Calculated properties

ordered Al0.25Ga0.75N (space group No. 215) by DFT-PBEsol -> longitudinal sound speed in the polycrystalline material 7.865 km s⁻¹, transverse sound velocity vt of the polycrystalline aggregate 4.472 km s⁻¹, θD from the mean sound velocity 662.7 K
WNbGeSi3 (space group No. 8) by DFT-PBEsol -> longitudinal sound speed in the polycrystalline material 6.967 km s⁻¹, transverse sound velocity vt of the polycrystalline aggregate 4.339 km s⁻¹, θD from the mean sound velocity 587.0 K
Ta2NbWMo2 (space group Cmmm) by DFT-PBEsol -> longitudinal sound speed in the polycrystalline material 5.096 km s⁻¹, transverse sound velocity vt of the polycrystalline aggregate 2.499 km s⁻¹, θD from the mean sound velocity 329.1 K
Ca3La3AlGa2Si3 (space group C2) by DFT-PBEsol -> longitudinal sound speed in the polycrystalline material 4.878 km s⁻¹, transverse sound velocity vt of the polycrystalline aggregate 2.835 km s⁻¹, θD from the mean sound velocity 318.9 K
Ca2HgSi (space group Fm-3m) by HISS+SOC -> longitudinal sound speed in the polycrystalline material 4.172 km s⁻¹, transverse sound velocity vt of the polycrystalline aggregate 2.561 km s⁻¹, θD from the mean sound velocity 287.3 K
BaIn2Te3Se (space group C2) by DFT-PBEsol -> longitudinal sound speed in the polycrystalline material 2.782 km s⁻¹, transverse sound velocity vt of the polycrystalline aggregate 1.597 km s⁻¹, θD from the mean sound velocity 161.8 K
Ba2ScSnO6 (barium scandium tin oxide) (space group No. 225) by PET-OMAD-S (machine-learned potential) -> longitudinal sound speed in the polycrystalline material 6.035 km s⁻¹, transverse sound velocity vt of the polycrystalline aggregate 3.369 km s⁻¹, θD from the mean sound velocity 461.1 K
Au-In-Sn compound AuInSn (space group No. 31) by DFT-PBEsol -> longitudinal sound speed in the polycrystalline material 2.992 km s⁻¹, transverse sound velocity vt of the polycrystalline aggregate 1.330 km s⁻¹, θD from the mean sound velocity 155.1 K
Mg2Zn2S2SeTe (space group No. 6) by DFT-PBEsol -> longitudinal sound speed in the polycrystalline material 4.552 km s⁻¹, transverse sound velocity vt of the polycrystalline aggregate 2.204 km s⁻¹, θD from the mean sound velocity 256.0 K
Mg-Hg-Rh-Ni compound Mg2Hg2RhNi (space group No. 5) by DFT (r2SCAN) -> longitudinal sound speed in the polycrystalline material 4.067 km s⁻¹, transverse sound velocity vt of the polycrystalline aggregate 2.205 km s⁻¹, θD from the mean sound velocity 272.7 K
Ta-Nb-W compound Ta4NbW (space group No. 12) by DFT-PBEsol -> longitudinal sound speed in the polycrystalline material 4.405 km s⁻¹, transverse sound velocity vt of the polycrystalline aggregate 2.095 km s⁻¹, θD from the mean sound velocity 271.5 K
Nb6C2N (space group No. 149) by hybrid DFT (HSE06) -> longitudinal sound speed in the polycrystalline material 7.498 km s⁻¹, transverse sound velocity vt of the polycrystalline aggregate 4.100 km s⁻¹, θD from the mean sound velocity 570.2 K
Ba3Mg3Sb2AsH3 (space group No. 146) by DFT-PBEsol -> longitudinal sound speed in the polycrystalline material 3.894 km s⁻¹, transverse sound velocity vt of the polycrystalline aggregate 2.350 km s⁻¹, θD from the mean sound velocity 270.2 K
La2CdSi (lanthanum cadmium silicide) (space group No. 225) by MACE-MPA-0 (machine-learned potential) -> longitudinal sound speed in the polycrystalline material 3.156 km s⁻¹, transverse sound velocity vt of the polycrystalline aggregate 1.347 km s⁻¹, θD from the mean sound velocity 150.1 K
Mn-Fe-Ni-Ga compound MnFeNiGa (space group No. 216) by MACE-MPA-0 (machine-learned potential) -> longitudinal sound speed in the polycrystalline material 5.453 km s⁻¹, transverse sound velocity vt of the polycrystalline aggregate 2.863 km s⁻¹, θD from the mean sound velocity 414.8 K
Ru-Ti-Al compound Ru3TiAl2 (space group No. 164) by DFT-PBEsol -> longitudinal sound speed in the polycrystalline material 6.734 km s⁻¹, transverse sound velocity vt of the polycrystalline aggregate 3.681 km s⁻¹, θD from the mean sound velocity 513.3 K
Nb9Fe2Ru (space group C2/m) by DFT (r2SCAN) -> longitudinal sound speed in the polycrystalline material 5.853 km s⁻¹, transverse sound velocity vt of the polycrystalline aggregate 2.949 km s⁻¹, θD from the mean sound velocity 388.9 K
Li2AgAl3Te6 (space group P31m) by DFT-PBEsol -> longitudinal sound speed in the polycrystalline material 3.504 km s⁻¹, transverse sound velocity vt of the polycrystalline aggregate 1.687 km s⁻¹, θD from the mean sound velocity 190.3 K
Nb-Cu-Ag compound Nb8CuAg3 (space group No. 107) by DFT-PBEsol -> longitudinal sound speed in the polycrystalline material 4.788 km s⁻¹, transverse sound velocity vt of the polycrystalline aggregate 1.798 km s⁻¹, θD from the mean sound velocity 236.6 K
Sr3CaRh4Sn4 (space group I4mm) by DFT-PBEsol -> longitudinal sound speed in the polycrystalline material 3.688 km s⁻¹, transverse sound velocity vt of the polycrystalline aggregate 2.068 km s⁻¹, θD from the mean sound velocity 235.9 K
Ga3AlAsSb2P (space group No. 6) by DFT-PBEsol -> longitudinal sound speed in the polycrystalline material 4.795 km s⁻¹, transverse sound velocity vt of the polycrystalline aggregate 2.760 km s⁻¹, θD from the mean sound velocity 313.1 K
Mg-Zr-Cu compound MgZrCu4 (space group No. 216) by EAM (force field) -> longitudinal sound speed in the polycrystalline material 4.873 km s⁻¹, transverse sound velocity vt of the polycrystalline aggregate 2.483 km s⁻¹, θD from the mean sound velocity 339.5 K
Zr-Ta-Ga compound ZrTa3Ga2 (space group No. 42) by DFT-PBEsol -> longitudinal sound speed in the polycrystalline material 5.147 km s⁻¹, transverse sound velocity vt of the polycrystalline aggregate 3.013 km s⁻¹, θD from the mean sound velocity 385.7 K
Al5P3As2 (space group Imm2) by DFT-PBEsol -> longitudinal sound speed in the polycrystalline material 6.876 km s⁻¹, transverse sound velocity vt of the polycrystalline aggregate 3.842 km s⁻¹, θD from the mean sound velocity 458.6 K